Calculated properties

the Σ11 (554)/(-1-18)[1-10] asymmetric tilt grain boundary in bcc Nb was studied in r2SCAN (remark: this method missed its lab check), where its grain boundary energy equals 1.238 J/m2 and its excess volume per unit area equals 0.11 Å.
Within B2GP-PLYP-D3(BJ)//ωB97X-D3(BJ), the gas-phase dissociation Te(SiMe3)F → TeF + SiMe3 (remark: not checked against measurements) is found to have a bond dissociation energy at 0 K of 2.84 eV.
Within PBE0-D3(BJ) on r2SCAN+rVV10 geometries, the reaction Zn-O + HF → Zn-F + H-O of one molecule with one Zn-O bond in amorphous InGaZnO4 (at one 1.99 Å bond picked for a low product, with the attacked Zn bonded to 4 O, and the leaving O to 1 Ga, 1 Zn and 1 In at angles of 100° and 116° to the bond) (remark: the same calculation in r2SCAN+rVV10 missed its lab check on reaction energies; a learned potential made the glass; other bonds change too; the search is unsure in glasses with a metal; the molecule falls apart with no barrier; includes a lasting rearrangement of the glass) is found to have a reaction energy relative to the gas-phase molecule and the pristine glass (negative = exothermic) of -1.17 eV.
Within PBE0-D3(BJ)//ωB97X-D3(BJ), the gas-phase dissociative electron attachment e⁻ + In(tBu)3 → In(tBu)2⁻ + tBu (remark: not checked against measurements) is found to have a reaction threshold energy from thermochemistry at 0 K of 0.55 eV.
Within ωB97X-D3(BJ), the transition state of the gas-phase reaction HfCp2Cl2 + Si(OH)(NH2)3 → Hf(OSi(NH2)3)CpCl2 + CpH (singlet path; second reactant: a molecular model of a silanol on nitride; surface modeled: silicon nitride) (remark: another of the model's groups binds in the highest saddle, which may lie too low) is found to have a bond-breaking Hf···C distance of 2.67 Å, a Hf-C Mayer bond order (breaking bond) of 0.86, a bond-breaking H···O distance of 1.31 Å, a H-O Mayer bond order (breaking bond) of 0.30, an incipient Hf–O bond distance of 2.11 Å and a Mayer bond order of the developing hafnium–oxygen bond of 0.60.
$\mathrm{F_{i}}$ in copper (in the lowest form on its migration path) was studied in PBEsol (remark: this method missed its lab check), where its V$_{rel}$ equals 15.7 Å³.
$\mathrm{Mn_{Au}}$ in gold was studied in PBEsol (remark: this method missed its lab check), where its V$_{rel}$ equals -2.3 Å³, its biaxial strain coefficient of the formation energy, (111) plane, tensile strain positive equals 16 meV/% and its ∂E$_{form}$/∂ε for [100] uniaxial loading with free lateral relaxation, tensile strain positive equals 2 meV/%.
Within PBEsol ΔSCF on HSE06 geometries, an O atom (bonded to 1 Ga at 1.89 Å, 1 Zn at 1.99 Å and 1 Hf at 2.10 Å; 0.7 Å into the amorphous InGa3Zn2O8 from the interface) in a stack of amorphous HfO2 on amorphous InGa3Zn2O8 (remark: atoms' shifts narrowly missed their lab check; one small model of the interface) is found to have an O 1s chemical shift from the average binding energy in the bulk-like region of the amorphous InGa$_{3}$Zn$_{2}$O$_{8}$ of -0.46 eV, an initial-state component of the oxygen 1s chemical shift from the mean peak position inside the amorphous InGa$_{3}$Zn$_{2}$O$_{8}$ of -0.38 eV and an O 1s final-state shift vs. the mean BE inside the a-InGa$_{3}$Zn$_{2}$O$_{8}$ layer of -0.08 eV.
Within r2SCAN, a Zn atom (bonded to 4 O and 1 H; to 4 O without the defect; 1.92 Å from the defect) at interstitial H (charge -1; as H on metal; nearest metals Ga at 1.6 Å, Zn at 1.9 Å, Ga at 2.5 Å, Zn at 3.2 Å and Zn at 3.5 Å) in amorphous In-Ga-Zn oxide (In:Ga:Zn = 1:3:6) (remark: such values missed their lab check; a learned potential made the glass; usually not the lowest form at this charge) is found to have a ⁶⁷Zn quadrupole coupling constant (C_Q) of -18.0 MHz and an asymmetry η$_{Q}$ of the quadrupole coupling tensor of 0.57.
the product complex (PC) for the ligand exchange RuCl4(g) + BH3(g) → RuHCl3(g) + BH2Cl(g) (total electron spin 0) was studied in PW6B95-D3(BJ)//ωB97X-D3(BJ) (remark: not checked against measurements; a ground state's spin is unsure), where its enthalpy at 298 K with respect to the infinitely separated reactants equals -118.4 kJ/mol.
a polar o-phase (Pca21) Hf$_{0.5}$Zr$_{0.5}$O$_{2}$ (011) film with 8 layers of metal ions and vacuum on both sides (polar axis c, Hf and Zr in alternate planes, at +3% biaxial strain, with 1 × (OH⁻ added on the positive face and H⁺ added on the negative face) per 40 Å² cell) was studied in r2SCAN+rVV10 (remark: the same calculation in HSE06 missed its lab check; sensitive to the arrangement of H; the k-mesh can miss a band edge), where its E$_{vac}$ − E$_{VBM}$(bulk) at the positive polar surface equals 7.53 eV and its E$_{vac}$ − E$_{VBM}$(bulk) at the negative polar surface equals 5.76 eV.
An Al atom (bonded to 1 H at 1.61 Å and 4 O at 1.79 to 1.96 Å; bonded to the added H; 1.1 Å into the amorphous Al2O3 from the interface) at interstitial H (charge -1; 2.0 Å into the amorphous Al2O3 from the interface) in a stack of amorphous Al$_{2}$O$_{3}$ capped with amorphous ZrO$_{2}$ was studied in HSE06 ΔSCF (remark: atoms' shifts narrowly missed their lab check; one small model of the interface; includes a wider rearrangement of the stack; the frozen core made Al's shifts 12% off in test molecules), where its ΔBE(Al 2p) vs. the interior mean of defect-free amorphous Al$_{2}$O$_{3}$ equals -0.72 eV.
A surface F atom (bonded to 2 Hf; 1.6 Å below the surface's top heavy atom; one of 7 alike) of amorphous HfO$_{2}$ with 6.7 F atoms/nm² was studied in HSE06 ΔSCF on r2SCAN+rVV10 geometries (remark: its lab check passed, but had no case like this; one small patch, and a learned potential made the glass; the surface is metastable, as it has a lower form), where its F 1s binding energy (referenced to the vacuum level, calibrated to one measured line) equals 691.20 eV.
an isolated pair of neutral Cu and Re atoms (lowest electronic state found, relative to the separate atoms) was studied in scalar-relativistic Hartree-Fock (remark: not checked against measurements; lacks spin-orbit coupling, which matters here), where its pair interaction energy at an interatomic distance of 1.6 Å equals 12.27 eV, its pair interaction energy at an interatomic distance of 1.8 Å equals 5.621 eV, its pair interaction energy at an interatomic distance of 2 Å equals 2.510 eV and its pair interaction energy at an interatomic distance of 2.2 Å equals 0.998 eV.
the gas-phase reaction Si(CH3)3(N(C(CH3)(NCH(CH3)2))(CH(CH3)2)) → CH3CH(CH3)NC(CH3)NC(CH3)CH3 + SiH(CH3)3 was studied in rev-vdW-DF2//PBE0-D3(BJ) (remark: the same calculation in ωB97M-V missed its lab check on main-group barriers), where its single-step activation enthalpy at 298 K equals 197.1 kJ/mol.
adsorbed CH$_{3}$N(C)CH$_{2}$C on Ni(111) was studied in rev-vdW-DF2 (remark: this method missed its lab check), where its formation energy E$_{f}$ with respect to gaseous CH$_{4}$, NH$_{3}$ and H$_{2}$ equals 4.20 eV.